Q: What does DD-RSH-CAM give for Se at the O position (Se_O) in zircon-type hafnium silicate?
A: The closest selenium–oxygen distance, charge state +6 is 1.63 Å, the off-centre displacement of the Se atom at charge +6 is 1.27 Å, the closest selenium–oxygen distance, charge state +4 is 1.71 Å, the off-centre displacement of the Se atom at charge +4 is 1.15 Å, the closest selenium–oxygen distance, charge state +2 is 1.82 Å and the off-centre displacement of the Se atom at charge +2 is 0.80 Å.